Simulation summary

With DD-r2SCAN, we obtain for Cr_Mg in MgO (Fm-3m, No. 225) (N↑ − N↓ equivalent to 2 μB at q = +2 and 3 μB at q = +1) (remark: the carrier changes its orbital on the way; such barriers missed their lab check, and real ones can be far lower) a Marcus barrier for hole capture in charge state +1 of 0.01 eV.